First-principles data

| formula | space group | system | functional | integrated spin density summed over all Al sites [electrons] | integrated spin density summed over all O sites [electrons] | integrated spin density summed over all Sc sites [electrons] |
|---|---|---|---|---|---|---|
| α-Al2O3 | R-3c | Sc on Al's site, charge +1, spin 1/2, about C1 symmetry | PBEsol on HSE06 geometries | -0.01 | 1.01 | 0.00 |